Relaxed structures from a DFT study of Pb on Ag's site at the coherent twin boundary on (111) in Ag (Fm-3m)

They can include metastable forms, forms that only their symmetry keeps from distorting, and reference structures, such as a clean host or a free molecule. Many lattices were held, and may come from another functional. Learned potentials proposed many of the starting structures, and made any amorphous part.

A periodic cell with the fault and a point defect at one site (167 Ag and 1 Pb atoms), relaxed in r2SCAN:
168
Lattice="8.7106 -5.0291 0 0 10.0582 0 0 0 33.2291" pbc="T T T"
Ag 5.794 -3.345 2.324
Ag 1.453 -0.839 2.324
Ag 4.352 -0.834 2.339
Ag 7.257 -0.843 2.339
Ag 0 1.677 2.324
Ag 2.916 1.684 2.324
Ag 5.812 1.678 2.339
Ag 1.453 4.186 2.339
Ag 4.359 4.195 2.339
Ag 7.258 4.19 2.324
Ag 0 6.691 2.324
Ag 2.898 6.707 2.339
Ag 7.226 -4.172 4.656
Ag 2.901 -1.675 4.714
Ag 5.796 -1.671 4.709
Ag 4.366 0.845 4.709
Ag 7.26 0.826 4.709
Ag 1.485 0.857 4.656
Ag 0 3.35 4.714
Ag 2.915 3.358 4.709
Ag 5.809 3.354 4.714
Ag 1.451 5.855 4.709
Ag 4.345 5.874 4.709
Ag 0 8.344 4.656
Ag 4.348 -2.51 7.103
Ag 7.219 -2.464 7.103
Pb 0 0 7.103
Ag 2.968 0.009 7.103
Ag 5.807 0 7.103
Ag 4.363 2.519 7.103
Ag 7.235 2.454 7.103
Ag 1.492 2.566 7.103
Ag 0 5.02 7.103
Ag 2.904 5.029 7.103
Ag 5.743 5.038 7.103
Ag 1.476 7.483 7.103
Ag 7.226 -4.172 9.549
Ag 2.901 -1.675 9.491
Ag 5.796 -1.671 9.496
Ag 4.366 0.845 9.496
Ag 7.26 0.826 9.496
Ag 1.485 0.857 9.549
Ag 0 3.35 9.491
Ag 2.915 3.358 9.496
Ag 5.809 3.354 9.491
Ag 1.451 5.855 9.496
Ag 4.345 5.874 9.496
Ag 0 8.344 9.549
Ag 5.794 -3.345 11.881
Ag 1.453 -0.839 11.881
Ag 4.352 -0.834 11.866
Ag 7.257 -0.843 11.866
Ag 0 1.677 11.881
Ag 2.916 1.684 11.881
Ag 5.812 1.678 11.866
Ag 1.453 4.186 11.866
Ag 4.359 4.195 11.866
Ag 7.258 4.19 11.881
Ag 0 6.691 11.881
Ag 2.898 6.707 11.866
Ag 4.352 -2.512 14.238
Ag 7.258 -2.515 14.242
Ag 0 0 14.249
Ag 2.904 0.001 14.242
Ag 5.807 0 14.233
Ag 1.453 2.514 14.242
Ag 4.359 2.517 14.238
Ag 7.26 2.514 14.242
Ag 0 5.025 14.238
Ag 2.904 5.029 14.233
Ag 5.807 5.03 14.242
Ag 1.451 7.543 14.242
Ag 7.258 -4.19 16.612
Ag 2.903 -1.676 16.608
Ag 5.806 -1.675 16.606
Ag 1.453 0.839 16.612
Ag 4.357 0.838 16.606
Ag 7.258 0.837 16.606
Ag 0 3.352 16.608
Ag 2.904 3.354 16.606
Ag 5.808 3.353 16.608
Ag 1.452 5.866 16.606
Ag 4.354 5.867 16.606
Ag 0 8.381 16.612
Ag 5.806 -3.352 18.977
Ag 1.452 -0.838 18.978
Ag 4.355 -0.837 18.976
Ag 7.258 -0.839 18.976
Ag 0 1.677 18.978
Ag 2.904 1.677 18.977
Ag 5.808 1.676 18.976
Ag 1.453 4.19 18.976
Ag 4.355 4.192 18.976
Ag 7.258 4.191 18.978
Ag 0 6.704 18.977
Ag 2.903 6.705 18.976
Ag 4.355 -2.514 21.345
Ag 7.259 -2.515 21.344
Ag 0 0 21.346
Ag 2.903 0.001 21.344
Ag 5.807 0 21.344
Ag 1.452 2.514 21.344
Ag 4.356 2.515 21.345
Ag 7.26 2.515 21.344
Ag 0 5.028 21.345
Ag 2.904 5.029 21.344
Ag 5.808 5.03 21.344
Ag 1.451 7.544 21.344
Ag 7.258 -4.19 23.717
Ag 2.902 -1.675 23.717
Ag 5.807 -1.676 23.717
Ag 1.453 0.839 23.717
Ag 4.355 0.838 23.717
Ag 7.259 0.838 23.717
Ag 0 3.351 23.717
Ag 2.903 3.353 23.717
Ag 5.809 3.354 23.717
Ag 1.452 5.868 23.717
Ag 4.355 5.867 23.717
Ag 0 8.38 23.717
Ag 4.355 -2.514 26.089
Ag 7.259 -2.515 26.09
Ag 0 0 26.088
Ag 2.903 0.001 26.09
Ag 5.807 0 26.09
Ag 1.452 2.514 26.09
Ag 4.356 2.515 26.089
Ag 7.26 2.515 26.09
Ag 0 5.028 26.089
Ag 2.904 5.029 26.09
Ag 5.808 5.03 26.09
Ag 1.451 7.544 26.09
Ag 5.806 -3.352 28.458
Ag 1.452 -0.838 28.456
Ag 4.355 -0.837 28.458
Ag 7.258 -0.839 28.458
Ag 0 1.677 28.456
Ag 2.904 1.677 28.458
Ag 5.808 1.676 28.458
Ag 1.453 4.19 28.458
Ag 4.355 4.192 28.458
Ag 7.258 4.191 28.456
Ag 0 6.704 28.458
Ag 2.903 6.705 28.458
Ag 7.258 -4.19 30.822
Ag 2.903 -1.676 30.826
Ag 5.806 -1.675 30.828
Ag 1.453 0.839 30.822
Ag 4.357 0.838 30.828
Ag 7.258 0.837 30.828
Ag 0 3.352 30.826
Ag 2.904 3.354 30.828
Ag 5.808 3.353 30.826
Ag 1.452 5.866 30.828
Ag 4.354 5.867 30.828
Ag 0 8.381 30.822
Ag 4.352 -2.512 33.196
Ag 7.258 -2.515 33.192
Ag 0 0 33.185
Ag 2.904 0.001 33.192
Ag 5.807 0 33.201
Ag 1.453 2.514 33.192
Ag 4.359 2.517 33.196
Ag 7.26 2.514 33.192
Ag 0 5.025 33.196
Ag 2.904 5.029 33.201
Ag 5.807 5.03 33.192
Ag 1.451 7.543 33.192

A periodic cell with the fault and a point defect at one site (167 Ag and 1 Pb atoms), relaxed in r2SCAN:
168
Lattice="8.7106 -5.0291 0 0 10.0582 0 0 0 33.2291" pbc="T T T"
Ag 5.797 -3.347 2.336
Ag 8.677 -3.333 2.282
Ag 4.356 -0.838 2.336
Ag 7.249 -0.833 2.336
Ag 2.937 1.696 2.282
Ag 5.817 1.682 2.336
Ag 1.452 4.191 2.336
Ag 4.365 4.197 2.336
Ag 7.259 4.191 2.336
Ag 0 6.694 2.336
Ag 2.904 6.694 2.336
Ag 1.452 9.181 2.282
Ag 5.807 -1.676 4.726
Ag 8.678 -1.621 4.726
Pb 1.452 0.838 4.727
Ag 4.42 0.839 4.726
Ag 7.259 0.838 4.725
Ag 8.679 3.297 4.726
Ag 2.936 3.408 4.726
Ag 5.807 3.353 4.726
Ag 1.452 5.867 4.726
Ag 4.355 5.867 4.725
Ag 7.194 5.868 4.726
Ag 2.935 8.326 4.726
Ag 4.363 -2.52 7.12
Ag 7.257 -2.513 7.122
Ag 5.816 -0.004 7.12
Ag 4.357 2.516 7.122
Ag 7.251 2.509 7.12
Ag -0.001 5.039 7.12
Ag 2.904 5.039 7.12
Ag 5.798 5.025 7.12
Ag 1.452 7.541 7.122
Ag 2.937 -0.019 7.173
Ag 1.452 2.553 7.173
Ag 8.677 5.01 7.173
Ag 7.252 -4.187 9.507
Ag 5.804 -1.675 9.5
Ag 8.704 -1.672 9.507
Ag 1.452 0.838 9.507
Ag 4.362 0.842 9.507
Ag 7.259 0.838 9.5
Ag 2.91 3.357 9.507
Ag 5.81 3.354 9.5
Ag 1.452 5.864 9.5
Ag 4.355 5.867 9.5
Ag 0 8.374 9.507
Ag 2.904 8.374 9.507
Ag 5.806 -3.351 11.87
Ag 1.452 -0.838 11.872
Ag 4.355 -0.838 11.871
Ag 7.257 -0.838 11.87
Ag 0 1.676 11.872
Ag 2.904 1.676 11.872
Ag 5.808 1.678 11.87
Ag 1.452 4.19 11.871
Ag 4.357 4.191 11.87
Ag 7.259 4.191 11.871
Ag 0.001 6.704 11.87
Ag 2.903 6.704 11.87
Ag 4.355 -2.515 14.238
Ag 7.259 -2.515 14.239
Ag 0 0 14.24
Ag 2.903 0 14.24
Ag 5.807 0.001 14.238
Ag 1.452 2.514 14.24
Ag 4.355 2.515 14.239
Ag 7.26 2.514 14.238
Ag -0.001 5.029 14.238
Ag 2.904 5.029 14.238
Ag 5.807 5.03 14.238
Ag 1.452 7.544 14.239
Ag 7.259 -4.191 16.606
Ag 2.904 -1.676 16.606
Ag 5.807 -1.676 16.606
Ag 1.452 0.838 16.607
Ag 4.355 0.838 16.606
Ag 7.259 0.838 16.606
Ag 0 3.353 16.606
Ag 2.904 3.353 16.606
Ag 5.807 3.353 16.606
Ag 1.452 5.867 16.606
Ag 4.355 5.867 16.606
Ag 0 8.382 16.606
Ag 5.807 -3.353 18.974
Ag 1.452 -0.838 18.974
Ag 4.354 -0.838 18.974
Ag 7.259 -0.838 18.974
Ag 0 1.677 18.974
Ag 2.904 1.677 18.974
Ag 5.807 1.676 18.974
Ag 1.452 4.19 18.974
Ag 4.355 4.191 18.974
Ag 7.26 4.191 18.974
Ag 0 6.706 18.974
Ag 2.904 6.706 18.974
Ag 4.355 -2.515 21.341
Ag 7.259 -2.515 21.341
Ag -0.001 0 21.341
Ag 2.904 0 21.341
Ag 5.807 0.001 21.341
Ag 1.452 2.515 21.341
Ag 4.355 2.514 21.341
Ag 7.26 2.514 21.341
Ag 0 5.028 21.341
Ag 2.904 5.028 21.341
Ag 5.807 5.03 21.341
Ag 1.452 7.544 21.341
Ag 7.26 -4.191 23.713
Ag 2.903 -1.676 23.713
Ag 5.807 -1.676 23.713
Ag 1.452 0.838 23.711
Ag 4.355 0.838 23.713
Ag 7.259 0.838 23.713
Ag 0 3.352 23.713
Ag 2.903 3.352 23.713
Ag 5.807 3.353 23.713
Ag 1.452 5.867 23.713
Ag 4.355 5.867 23.713
Ag 0.001 8.382 23.713
Ag 7.259 -2.514 26.083
Ag 0 0 26.083
Ag 2.904 0 26.083
Ag 5.807 0.001 26.084
Ag 8.71 0 26.084
Ag 1.452 2.515 26.083
Ag 4.356 2.515 26.083
Ag 7.26 2.514 26.084
Ag 2.904 5.029 26.084
Ag 5.807 5.03 26.084
Ag 1.452 7.543 26.083
Ag 4.355 7.543 26.084
Ag 8.71 -3.352 28.448
Ag 2.904 1.677 28.448
Ag 1.452 9.219 28.448
Ag 5.806 -3.353 28.452
Ag 4.355 -0.838 28.45
Ag 7.258 -0.838 28.452
Ag 5.808 1.676 28.452
Ag 1.452 4.19 28.45
Ag 4.356 4.192 28.452
Ag 7.259 4.191 28.45
Ag 0 6.705 28.452
Ag 2.904 6.705 28.452
Ag 7.258 -4.19 30.818
Ag 5.804 -1.675 30.821
Ag 8.71 -1.676 30.818
Ag 1.452 0.838 30.811
Ag 4.356 0.839 30.818
Ag 7.259 0.838 30.824
Ag 2.905 3.353 30.818
Ag 5.81 3.355 30.821
Ag 1.452 5.864 30.821
Ag 4.355 5.867 30.824
Ag 0.001 8.381 30.818
Ag 2.903 8.381 30.818
Ag 7.248 -2.508 33.179
Ag 2.905 -0.001 33.177
Ag 5.805 0.003 33.192
Ag 8.709 -0.004 33.192
Ag 1.452 2.516 33.177
Ag 4.366 2.521 33.179
Ag 7.263 2.515 33.192
Ag 2.905 5.026 33.192
Ag 5.809 5.032 33.192
Ag 8.709 5.028 33.177
Ag 1.452 7.531 33.179
Ag 4.351 7.544 33.192

A periodic cell with the fault and a point defect at one site (167 Ag and 1 Pb atoms), relaxed in r2SCAN:
168
Lattice="8.7106 -5.0291 0 0 10.0582 0 0 0 33.2291" pbc="T T T"
Ag 5.807 -3.353 2.353
Ag 8.646 -3.353 2.353
Ag 4.387 -0.894 2.353
Ag 7.259 -0.838 2.353
Pb 2.904 1.676 2.353
Ag 5.871 1.676 2.353
Ag 1.42 4.247 2.353
Ag 4.387 4.247 2.353
Ag 7.259 4.191 2.353
Ag 0 6.705 2.353
Ag 2.904 6.705 2.353
Ag 1.42 9.164 2.353
Ag 2.904 -1.677 4.743
Ag 5.816 -1.682 4.743
Ag 7.268 0.833 4.743
Ag 8.701 3.347 4.743
Ag -0.001 3.353 4.743
Ag 5.808 3.353 4.743
Ag 1.452 5.878 4.743
Ag 4.356 5.878 4.743
Ag 7.249 5.862 4.743
Ag 1.418 0.819 4.798
Ag 4.389 0.819 4.798
Ag 2.904 3.392 4.798
Ag 4.357 -2.512 7.121
Ag 7.26 -2.517 7.121
Ag 2.904 -0.002 7.134
Ag 5.818 -0.006 7.134
Ag 1.45 2.515 7.134
Ag 4.357 2.515 7.134
Ag 7.258 2.512 7.121
Ag 0.003 5.029 7.121
Ag 2.904 5.042 7.134
Ag 5.804 5.029 7.121
Ag 8.7 5.023 7.134
Ag 1.45 7.546 7.121
Ag 7.257 -4.191 9.497
Ag 5.808 -1.678 9.497
Ag 8.71 -1.676 9.496
Ag 1.451 0.838 9.5
Ag 4.356 0.838 9.5
Ag 7.26 0.838 9.497
Ag 2.904 3.354 9.5
Ag 5.808 3.353 9.496
Ag 1.451 5.869 9.497
Ag 4.356 5.869 9.497
Ag -0.001 8.381 9.497
Ag 2.904 8.381 9.496
Ag 5.807 -3.353 11.865
Ag 1.452 -0.839 11.865
Ag 4.356 -0.839 11.865
Ag 7.259 -0.838 11.866
Ag 0 1.676 11.865
Ag 2.904 1.676 11.867
Ag 5.808 1.676 11.865
Ag 1.452 4.191 11.865
Ag 4.356 4.191 11.865
Ag 7.258 4.191 11.866
Ag 0 6.705 11.865
Ag 2.904 6.706 11.866
Ag 4.356 -2.515 14.234
Ag 7.259 -2.515 14.234
Ag 0.001 0 14.233
Ag 2.904 0 14.233
Ag 5.806 0 14.233
Ag 1.452 2.515 14.233
Ag 4.355 2.515 14.233
Ag 7.259 2.514 14.234
Ag 0 5.029 14.234
Ag 2.904 5.028 14.233
Ag 5.807 5.029 14.234
Ag 1.451 7.543 14.234
Ag 7.259 -4.19 16.601
Ag 2.904 -1.675 16.601
Ag 5.806 -1.676 16.601
Ag 1.451 0.838 16.601
Ag 4.356 0.838 16.601
Ag 7.259 0.839 16.601
Ag 0.001 3.352 16.601
Ag 2.904 3.353 16.601
Ag 5.806 3.352 16.601
Ag 1.451 5.867 16.601
Ag 4.356 5.867 16.601
Ag 0.001 8.382 16.601
Ag 5.807 -3.353 18.969
Ag 1.452 -0.838 18.969
Ag 4.355 -0.838 18.969
Ag 7.259 -0.838 18.969
Ag 0 1.676 18.969
Ag 2.904 1.676 18.969
Ag 5.807 1.676 18.969
Ag 1.452 4.191 18.969
Ag 4.355 4.191 18.969
Ag 7.259 4.191 18.969
Ag 0 6.705 18.969
Ag 2.904 6.706 18.969
Ag 4.356 -2.514 21.337
Ag 7.259 -2.515 21.337
Ag 0.001 0.001 21.337
Ag 2.904 -0.001 21.336
Ag 5.806 0.001 21.337
Ag 1.451 2.515 21.336
Ag 4.356 2.515 21.336
Ag 7.259 2.514 21.337
Ag 0.001 5.029 21.337
Ag 2.904 5.028 21.337
Ag 5.806 5.029 21.337
Ag 1.451 7.544 21.337
Ag 7.259 -4.19 23.709
Ag 2.904 -1.676 23.708
Ag 5.807 -1.677 23.709
Ag 1.452 0.838 23.707
Ag 4.356 0.838 23.707
Ag 7.259 0.839 23.709
Ag 0 3.353 23.708
Ag 2.904 3.353 23.707
Ag 5.807 3.353 23.708
Ag 1.451 5.867 23.709
Ag 4.356 5.867 23.709
Ag 0 8.381 23.709
Ag 4.356 -2.515 26.081
Ag 7.258 -2.514 26.081
Ag 0.001 0 26.079
Ag 2.904 -0.001 26.077
Ag 5.807 0 26.079
Ag 1.451 2.515 26.077
Ag 4.356 2.515 26.077
Ag 7.26 2.515 26.081
Ag 0 5.03 26.081
Ag 2.904 5.028 26.079
Ag 5.808 5.03 26.081
Ag 1.451 7.543 26.081
Ag 1.452 -0.839 28.445
Ag 4.355 -0.839 28.445
Ag 7.256 -0.836 28.448
Ag -0.001 1.677 28.445
Ag 2.904 1.676 28.439
Ag 5.808 1.677 28.445
Ag 1.451 4.191 28.445
Ag 4.356 4.191 28.445
Ag 7.262 4.193 28.448
Ag 2.904 6.702 28.448
Ag 5.807 -3.353 28.451
Ag 0 6.705 28.451
Ag 7.261 -4.188 30.82
Ag 5.803 -1.676 30.82
Ag 8.7 -1.67 30.807
Ag 1.451 0.837 30.806
Ag 4.357 0.837 30.806
Ag 7.257 0.841 30.82
Ag 2.904 3.354 30.806
Ag 5.818 3.359 30.807
Ag 1.45 5.864 30.82
Ag 4.357 5.864 30.82
Ag 0.004 8.382 30.82
Ag 2.904 8.369 30.807
Ag 2.904 -0.039 33.138
Ag 1.418 2.534 33.138
Ag 4.389 2.534 33.138
Ag 7.249 -2.509 33.192
Ag -0.001 0 33.192
Ag 5.808 0 33.192
Ag 8.701 0.006 33.192
Ag 7.268 2.52 33.192
Ag 2.904 5.03 33.192
Ag 5.817 5.035 33.192
Ag 1.452 7.533 33.192
Ag 4.355 7.533 33.192

A periodic cell with the fault and a point defect at one site (167 Ag and 1 Pb atoms), relaxed in r2SCAN:
168
Lattice="8.7106 -5.0291 0 0 10.0582 0 0 0 33.2291" pbc="T T T"
Ag 5.807 -3.353 2.371
Ag 1.485 -0.858 2.425
Ag 4.365 -0.843 2.371
Ag 7.259 -0.828 2.371
Ag 0 1.715 2.425
Ag 2.904 1.677 2.371
Ag 5.798 1.671 2.371
Ag 1.452 4.201 2.371
Ag 4.346 4.186 2.371
Ag 7.225 4.172 2.425
Ag 0 6.705 2.371
Ag 2.913 6.7 2.371
Ag 5.811 -1.676 4.744
Ag 4.353 0.835 4.744
Ag 7.257 0.842 4.744
Ag 2.9 3.353 4.744
Ag 1.454 5.871 4.744
Ag 4.357 5.864 4.744
Ag 7.258 -4.19 4.758
Ag 2.915 -1.683 4.757
Ag 1.453 0.839 4.758
Ag 5.796 3.346 4.757
Ag 0 3.366 4.757
Ag 0 8.38 4.758
Ag 4.358 -2.516 7.119
Ag 7.259 -2.514 7.122
Ag 0 0 7.129
Ag 2.904 -0.001 7.122
Ag 5.807 0 7.117
Ag 1.452 2.515 7.122
Ag 4.353 2.513 7.119
Ag 7.258 2.514 7.122
Ag 0 5.032 7.119
Ag 2.904 5.029 7.117
Ag 5.807 5.029 7.122
Ag 1.452 7.544 7.122
Ag 7.258 -4.19 9.495
Ag 2.904 -1.676 9.492
Ag 5.807 -1.675 9.492
Ag 1.453 0.839 9.495
Ag 4.356 0.838 9.492
Ag 7.258 0.838 9.492
Ag 0 3.353 9.492
Ag 2.903 3.354 9.492
Ag 5.807 3.353 9.492
Ag 1.453 5.867 9.492
Ag 4.355 5.867 9.492
Ag 0 8.381 9.495
Ag 5.807 -3.353 11.861
Ag 1.452 -0.839 11.861
Ag 4.355 -0.837 11.861
Ag 7.258 -0.839 11.861
Ag 0 1.677 11.861
Ag 2.904 1.677 11.861
Ag 5.808 1.676 11.861
Ag 1.452 4.19 11.861
Ag 4.355 4.192 11.861
Ag 7.258 4.191 11.861
Ag 0 6.705 11.861
Ag 2.903 6.705 11.861
Ag 4.355 -2.514 14.229
Ag 7.259 -2.515 14.228
Ag 0 0 14.229
Ag 2.903 0 14.228
Ag 5.807 0 14.228
Ag 1.451 2.514 14.228
Ag 4.356 2.515 14.229
Ag 7.259 2.515 14.228
Ag 0 5.029 14.229
Ag 2.904 5.029 14.228
Ag 5.808 5.029 14.228
Ag 1.451 7.544 14.228
Ag 7.258 -4.19 16.596
Ag 2.903 -1.676 16.596
Ag 5.808 -1.676 16.596
Ag 1.453 0.839 16.596
Ag 4.355 0.838 16.596
Ag 7.258 0.839 16.596
Ag 0 3.352 16.596
Ag 2.903 3.353 16.596
Ag 5.808 3.353 16.596
Ag 1.452 5.868 16.596
Ag 4.356 5.867 16.596
Ag 0 8.381 16.596
Ag 5.808 -3.353 18.964
Ag 1.452 -0.838 18.964
Ag 4.355 -0.838 18.965
Ag 7.259 -0.838 18.965
Ag 0 1.677 18.964
Ag 2.902 1.676 18.964
Ag 5.807 1.676 18.965
Ag 1.452 4.191 18.965
Ag 4.355 4.191 18.965
Ag 7.259 4.191 18.964
Ag 0 6.707 18.964
Ag 2.903 6.705 18.965
Ag 4.356 -2.515 21.332
Ag 7.259 -2.514 21.331
Ag 0 0 21.33
Ag 2.904 0 21.331
Ag 5.807 0 21.333
Ag 1.452 2.515 21.331
Ag 4.355 2.514 21.332
Ag 7.259 2.514 21.331
Ag 0 5.03 21.332
Ag 2.904 5.029 21.333
Ag 5.807 5.029 21.331
Ag 1.452 7.543 21.331
Ag 7.258 -4.19 23.701
Ag 2.903 -1.676 23.703
Ag 5.807 -1.676 23.705
Ag 1.453 0.839 23.701
Ag 4.356 0.838 23.705
Ag 7.258 0.838 23.705
Ag 0 3.352 23.703
Ag 2.903 3.353 23.705
Ag 5.808 3.353 23.703
Ag 1.452 5.867 23.705
Ag 4.355 5.867 23.705
Ag 0 8.381 23.701
Ag 4.352 -2.513 26.076
Ag 7.258 -2.515 26.073
Ag 0 0 26.067
Ag 2.904 0.001 26.073
Ag 5.807 0 26.079
Ag 1.453 2.515 26.073
Ag 4.359 2.516 26.076
Ag 7.259 2.514 26.073
Ag 0 5.025 26.076
Ag 2.904 5.029 26.079
Ag 5.806 5.03 26.073
Ag 1.451 7.543 26.073
Ag 5.796 -3.346 28.434
Ag 1.453 -0.839 28.433
Ag 4.353 -0.835 28.447
Ag 7.257 -0.842 28.447
Ag 0 1.678 28.433
Ag 2.915 1.683 28.434
Ag 5.811 1.676 28.447
Ag 1.454 4.187 28.447
Ag 4.357 4.194 28.447
Ag 7.258 4.19 28.433
Ag 0 6.693 28.434
Ag 2.9 6.706 28.447
Ag 7.225 -4.172 30.767
Ag 2.904 -1.677 30.821
Ag 5.798 -1.671 30.821
Ag 4.365 0.843 30.821
Ag 7.259 0.828 30.821
Ag 1.485 0.858 30.767
Ag 0 3.353 30.821
Ag 2.913 3.358 30.821
Ag 5.807 3.353 30.821
Ag 1.452 5.857 30.821
Ag 4.346 5.872 30.821
Ag 0 8.343 30.767
Ag 4.355 -2.515 33.21
Ag 7.227 -2.459 33.21
Pb 0 0 33.21
Ag 2.968 0 33.21
Ag 5.807 0 33.21
Ag 4.355 2.515 33.21
Ag 7.227 2.459 33.21
Ag 1.484 2.57 33.21
Ag 0 5.029 33.21
Ag 2.904 5.029 33.21
Ag 5.743 5.029 33.21
Ag 1.484 7.488 33.21
